Task: estimate the DFT (LDA) result for N replacing O (site 8 of 8) in orthorhombic hafnium niobium titanium oxide HfNbTi2O8 (space group #25) (1 out of 16).
Answer: density of electronic states g(E) within roughly 0.4 eV on either side of the Fermi level 0.235 states/eV per atom

Q: What does DFT (r2SCAN) give for a neutral H interstitial in cubic radium yttrium molybdenum oxide Ra2YMoO6 (space group #225) (calculated in a cell of 30 atoms)?
A: The density of electronic states g(E) within roughly 0.4 eV on either side of the Fermi level is 0.347 states/eV per atom.

Q: What does DFT (r2SCAN) give for Nb4CrFeB4 (space group P4/m)?
A: The density of electronic states g(E) within roughly 0.4 eV on either side of the Fermi level is 0.327 states/eV per atom, the electron spin polarization in an energy window around E_F is 2.12 %, the Voigt–Reuss–Hill shear modulus is 185.4 GPa, the Hill-averaged Young's modulus is 448.5 GPa, the maximum zone-centre phonon frequency ω_max of the modelled cell is 711.5 cm^-1 and the highest spin magnetic moment among all atomic sites is 2.353 μ_B.

Task: estimate the DFT (PBEsol) result for Pt replacing Co (6-fold site) in hexagonal Y-Co-Al compound YCo4Al (space group #187) (1 out of 24).
Answer: density of electronic states g(E) within roughly 0.4 eV on either side of the Fermi level 1.108 states/eV per atom, electron spin polarization in an energy window around E_F -50.98 %, total spin moment per cell 24.16 μ_B and highest spin magnetic moment among all atomic sites 1.377 μ_B